[PET-MAD-S 1.6 (machine-learned potential)] Hg6SSe5 in P3m1: elastic constant C44 = 12.41 GPa, Poisson's ratio (Hill average) = 0.363, longitudinal speed of sound in a polycrystal = 2.941 km/s, transverse speed of sound in a polycrystal = 1.365 km/s, elastic Debye temperature = 148.7 K
[PET-MAD-S 1.6 (machine-learned potential)] cinnabar CdTe in P3121, on the lattice of HgTe (remark: doubtful): elastic constant C44 = 16.37 GPa, Poisson's ratio (Hill average) = 0.306, longitudinal speed of sound in a polycrystal = 2.997 km/s, transverse speed of sound in a polycrystal = 1.585 km/s, elastic Debye temperature = 163.9 K; vs measured: unstrained CdTe (F-43m): Poisson's ratio = 0.4, Debye temperature = 164 K (from elastic constants); unstrained CdTe (zincblende, F-43m): longitudinal speed of sound = 3.35 km/s, transverse speed of sound = 1.7 km/s (300 K)